DFT results

Task: estimate the PET-MAD-S 1.6 (machine-learned potential) result for neutral V(W) (next to 6 C) in TaWCN in P-6m2, no. 187 (32-atom cell, from the pure elements).
Answer: formation energy 5.71 eV